MoMnC (P4/mmm) was studied in r2SCAN meta-GGA, where its theoretical VBM–CBM gap equals 0.00 eV. Y3ScP4 (Pm-3m) was studied in HSE06 hybrid DFT, where its theoretical VBM–CBM gap equals 0.00 eV. Within HSE06 hybrid DFT, Mg8Fe2O11 (C222) is found to have a theoretical VBM–CBM gap of 3.29 eV. Within HSE06 hybrid DFT, CrWO4 (C2/m) is found to have a theoretical VBM–CBM gap of 1.81 eV.